Calculated properties

| formula | symmetry | system | lab value | theory | remark | result |
|---|---|---|---|---|---|---|
| B2 nickel monoaluminide | - | applied [110]–[001] shear of +1.5% | unstrained NiAl (CsCl structure, Pm-3m): band gap 0 eV (metallic, no gap) | DFT-r2SCAN | - | theoretical band-gap energy 0.00 eV |
| BaCd<sub>2</sub>Sb<sub>2</sub> | P-3m1 | - | - | PBE+D3(BJ) | doubtful | N(E) within ~0.2 eV of E<sub>F</sub> 0.033 states/eV per atom |
| Hf | Fm-3m | - | - | LDA+SOC | doubtful: it includes the strain energy of another functional's geometry | ΔE vs. HCP 66.93 meV/atom |
| SiGe<sub>3</sub>O<sub>8</sub> | Pmm2 | - | - | SevenNet-l3i5 (machine-learned potential) | - | cell volume per atom 9.3 Å³/atom |
| Pb<sub>2</sub>ZrSnO<sub>6</sub> | I4mm | - | - | DFT-PBEsol | - | ΔE<sub>f</sub> -2.04 eV per atom |
| CdZnSSe | P3m1 | +1% biaxial strain parallel to (0001) | - | DFT-PBE | - | lattice parameter a 4.161 Å; unit-cell parameter c 6.712 Å; density ρ 4.765 g/cc; mean nearest-neighbour distance 2.450 Å; shortest bond length from S to its first coordination sphere 2.357 Å; d<sub>max</sub> from S to its first coordination shell 2.560 Å |
| macedonite (lead(II) titanate) | - | +1.6% biaxial strain parallel to (001) | - | PW91 | - | theoretical band-gap energy 1.70 eV |
| Ba<sub>2</sub>LaTaO<sub>6</sub> | R-3 | +2% biaxial strain parallel to (0001) | - | PET-OMat-S (machine-learned potential) | - | E<sub>strained</sub> − E<sub>unstrained</sub> 8.671 meV/atom; average in-plane stress (σ<sub>xx</sub> + σ<sub>yy</sub>)/2 (tensile > 0) 4.155 GPa |
| CsRbTiCl<sub>6</sub> | F-43m | - | - | SevenNet-0 (machine-learned potential) | without LO-TO splitting | highest-frequency Γ mode without LO–TO splitting 304 cm-1 |
| WMo3Se12 | - | sheet | - | DFT-PBEsol | - | electron work function 4.96 eV |
| SrAl<sub>2</sub>ZrO<sub>6</sub> | I-42m | - | - | DFT-r2SCAN | - | density ρ 5.384 g/cc; mean nearest-neighbour distance 1.979 Å; lattice parameter a 5.203 Å; unit-cell parameter c 7.494 Å; mean distance between the zirconium site and the 4 closest atoms 2.130 Å |
| Ca<sub>2</sub>TiRuO<sub>6</sub> | Pmm2 | - | - | DFT-PBEsol | doubtful | magnetic moment 0.07 Bohr magnetons per atom |